Compound, Case, Method, Remark, Isotropic HFCC of ²⁹Si [MHz], Anisotropic ²⁹Si hyperfine constant b (A∥ = a + 2b) [MHz]
4H-CSi, "defect pair of Ga on the Si site and Be on the Si site, 4H polytype, charge 0, spin 1/2, on the hexagonal site of Si and the hexagonal site of Si, about C1 symmetry, nucleus: Si with 4 C at 1.85 to 1.91 Å, 1.85 Å from the atom with the most spin", DD-PBE0 on HSE06 geometries, not fully relaxed; probably depends on the cell's size; the isotropic part lacks core polarization, 11.1, -0.73